Simulation summary

According to rVV10, lithium strontium silver oxide (LiSr$_{2}$AgO$_{4}$) [P4/mmm] (+3% uniaxial strain along [001]) has a lowest optical phonon at the zone centre (negative if imaginary) of 86.80 cm⁻¹.

According to mTASK, AuGaS2 [Cc] has a hole mass (harmonic mean over directions) of 0.450 m_e.

According to r2SCAN+D3(BJ), In4SeS3 [Cm] has a formation energy of -0.73 eV/atom.

At the HSE level, Ba$_{3}$In$_{2}$As$_{3}$P [C2] shows a calculated band gap of 1.49 eV.

According to HSE, Cd2MnTe3 [P63mc] (remark: not the ground state) has a calculated band gap of 1.57 eV.

At the GGA-PBEsol level, Sc$_{3}$GeSe$_{2}$ [Immm] shows a lattice constant a of 3.830 Å, a lattice constant b of 5.404 Å, a lattice constant c of 11.53 Å, a density of 5.085 g/cm³ and a mean distance to the nearest neighbour of 2.681 Å.

At the r²SCAN level, Nb$_{2}$PtAl$_{3}$ intermetallic [P3m1] shows a calculated band gap of 0.00 eV.

According to r2SCAN+rVV10, barium calcium tin oxide (BaCaSn$_{3}$O$_{8}$) [Cm] has a volume of 14.9 Å³/atom.

According to TM, cesium lead bromide (Cs$_{2}$PbBr$_{6}$) [Fm$\bar{3}$m] has a volume of 35.4 Å³/atom.

At the LDA level, LaNiBi intermetallic [F$\bar{4}$3m] shows a volume of 23.7 Å³/atom.

According to SevenNet-0 (machine-learned potential), NiPt$_{3}$Al$_{8}$ intermetallic [Pm$\bar{3}$m] has a formation energy of -0.82 eV/atom.

At the vdW-DF-cx level, Sn$_{2}$BiSbS$_{5}$ [R3m] (remark: doubtful: it includes the strain energy of another functional's geometry) shows a formation energy of -0.43 eV/atom.

According to mBJ, rock-salt CdS [Fm$\bar{3}$m] (+2% biaxial strain in the (001) plane, other dimensions held) has a calculated band gap of 1.61 eV. As measured, unstrained CdS (hexagonal) has a band gap of 2.5 eV (direct, bulk).

At the PET-OMat-S+D3(BJ) (machine-learned potential) level, ordered K$_{0.5}$Na$_{0.5}$PbBr$_{3}$ [R3] shows an elastic constant C44 of 6.46 GPa, a Poisson's ratio (Hill average) of 0.388, a longitudinal speed of sound in a polycrystal of 2.446 km/s, a transverse speed of sound in a polycrystal of 1.048 km/s and an elastic Debye temperature of 107.4 K.

According to mBEEF, CoAuSn$_{4}$ intermetallic [P4/mmm] has a density of states within about 0.2 eV of the Fermi level of 0.419 states/eV per atom.

At the SCAN+rVV10 level, TaNi$_{6}$In intermetallic [P$\bar{6}$m2] shows a formation energy of -0.17 eV/atom.